Simulation summary

| Compound | Space group | Case | Functional | Remark | Result |
|---|---|---|---|---|---|
| B1 NaF | - | Zn_Na defect, 1 in every 16 substituted | RPBE+U | - | total spin moment per cell 0.999 Bohr magnetons; largest local magnetic moment (spin contribution) 0.383 Bohr magnetons |
| Al2 As3 Ga1 | P3m1 | neutral V_As defect (next to 4 Al), 24-atom host supercell | LDA | doubtful: the moment doesn't fit the electron count, so bands are partly filled on this k-mesh | total spin moment per cell 0.777 Bohr magnetons; largest local magnetic moment (spin contribution) 0.047 Bohr magnetons |
| Ge2 Sb2 Te5 | Cm | neutral Sb_Te defect (site 2 of 5), 36-atom host supercell | PBEsol0 | doubtful | total spin moment per cell 1 Bohr magnetons |
| Ba2 O6 Sn1 Zr1 | P4/mmm | neutral Fᵢ defect, 30-atom host supercell | GGA-PBEsol | - | total spin moment per cell 1 Bohr magnetons; largest local magnetic moment (spin contribution) 0.442 Bohr magnetons |
| Ge1 N4 Si1 Zn2 | Pc | neutral V_Zn defect (site 1 of 2), 32-atom host supercell | PBE+U | - | total spin moment per cell 2 Bohr magnetons; largest local magnetic moment (spin contribution) 0.285 Bohr magnetons |
| Li4PbSe2I2 | P4/mmm | neutral Pb-on-I antisite (4-fold site), 36-atom cell | GGA-PBE | doubtful | total spin moment per cell 0.324 Bohr magnetons; largest local magnetic moment (spin contribution) 0.033 Bohr magnetons |
| Al2 La1 O6 Y1 | R32 | Hf_Y defect, 1 in every 4 substituted | GGA-PBE | - | total spin moment per cell 0.924 Bohr magnetons; largest local magnetic moment (spin contribution) 0.396 Bohr magnetons |
| marcasite-type RuAs₂ | - | neutral Nᵢ defect, 24-atom host supercell | r²SCAN | - | total spin moment per cell 1 Bohr magnetons; largest local magnetic moment (spin contribution) 0.275 Bohr magnetons |